DFT results

When Eu4Re6O19 (I23) is calculated with DFT (r2SCAN), the μ0M is 0.81 T and the DOS spin polarization at EF is 77 %.

We ran DFT (r2SCAN) on Cu5Pd6Sc (Cmmm) and found that its imaginary part of the dielectric constant due to interband transitions at 3 eV is 13 and its imaginary part of the dielectric constant due to interband transitions at 5 eV is 6.2.

We ran DFT (r2SCAN) on BaCrSe2F (P21/m) and found that its band gap pressure coefficient is -1.7 meV/GPa, its calculated band-gap deformation potential dE_g/d ln V is 0.09 eV, its calculated volume deformation potential of the minimum direct band gap is 0.40 eV, its d(log moment)/d(log volume) is 0.32 and its bulk modulus under hydrostatic loading is 53.5 GPa.

We ran DFT (r2SCAN) on PdLa5Ge2 (Pbam) and found that its distance between the nearest lanthanum and palladium atoms is 2.90 angstrom and its distance between the nearest lanthanum and germanium atoms is 3.21 angstrom.